compound; symmetry; case; theory; remark; result; expt.
L21 Pd2TiSn; -; (211) face; DFT-r2SCAN; -; surface energy per unit area 1.4 J m-2; -
Zr2Pb2C; P-3m1; (0001) face; DFT-r2SCAN; on (0001), next to Pb; "kinetic barrier to dissociative adsorption of H2 gas with the r2SCAN meta-GGA 1.35 eV; DFT-r2SCAN transition-state energy for bond cleavage in H2 1.35 eV; final-state energy for H2 dissociation onto adjacent sites (r2SCAN) 0.84 eV"; -
ZnGa5ZrN7; P21; (10-2) face; DFT-r2SCAN; -; surface energy per unit area 1.7 J m-2; -
Ba16Y7PdMo8O48; I4/mmm; -; r2SCAN+U; -; formation energy -3.0 eV atom⁻¹; -
RbAl6Si2F27; C2; -; DFT-r2SCAN; -; formation energy -3.7 eV atom⁻¹; -
Be3AsTe2; Imm2; -; a learned potential, on a structure that the potential relaxed and DFT didn't; -; "MLIP-relaxed volume (no DFT relaxation) 20.03 Å³ per atom; energy of formation ΔEf from a machine-learned interatomic potential at the geometry optimized with that potential rather than DFT -0.292 eV atom⁻¹; MLP-predicted formation energy with respect to competing phases for a structure relaxed by the MLP only, without DFT 150 meV/atom"; -
MgZr3C2N2; I4/mmm; (001) surface; DFT-r2SCAN; -; surface energy per unit area 1.4 J m-2; -
Ca2PdC6; R-3m; -; DFT-r2SCAN; -; volume 14 Å³ per atom; -
TiCoGe; Pnma; -; DFT-r2SCAN; -; "shear modulus 74 GPa; Young's modulus 192 GPa"; -
Pt2GaGe2; P63/mmc; -; DFT-r2SCAN; -; calculated energy gap 0.0 eV; -
Cu2WTe4; I-42m; -; rev-vdW-DF2; -; "sliding barrier ΔE_slide 7.01 meV/Å²; interlayer sliding barrier (at the harder gap if there are two) 7.01 meV/Å²"; -
LaRu2AsN; Cmcm; -; DFT-r2SCAN; -; calculated energy gap 0.0 eV; -
NaNiAsO4; R-3; (0001) face; r2SCAN+U+rVV10; -; ionisation energy 6.2 eV; -
GaAlSeS; P63mc; -; DFT-r2SCAN; -; "ρ_calc 3.58 g/cm³; decomposition energy ΔEd (compound minus competing phases) 50 meV/atom; cohesive energy 3.83 eV atom⁻¹"; -
Ba12Zn12ZrSnS28; I4/m; -; HSEsol; -; volume 24 Å³ per atom; -
Ac6PdI10; P-1; -; r2SCAN+rVV10; -; volume 46 Å³ per atom; -
Li2MgGeSe4; I-42m; -; r2SCAN+rVV10; -; "shear modulus 16 GPa; Young's modulus 42 GPa"; -
skutterudite Co2Ge3S3; R-3; -; DFT-HSE06; -; calculated energy gap 1.2 eV; -
LiBa2BiSe; P63/mmc; v_Se⁰; DFT-r2SCAN; -; M_tot(with vacancy) − M_tot(pristine) 0.00 μB; -
Bi3Sb2Br2; R-3m; -; r2SCAN+D4; the magnetic order is undecided; net magnetic moment μ 0.0 μB/atom; -
Co2GaO6; P42/mnm; -; DFT-r2SCAN; -; volume 9 Å³ per atom; -
ZnI2; I41/acd; -; r2SCAN+rVV10; -; formation energy -0.7 eV atom⁻¹; formation enthalpy -208 kJ/mol (298 K)
Ba2Sr3O(O2)4; C2/m; -; DFT-HSE06; -; calculated energy gap 4.3 eV; -
τ-Ni20Al3B6; -; -; DFT-r2SCAN; -; net magnetic moment μ 0.0 μB/atom; -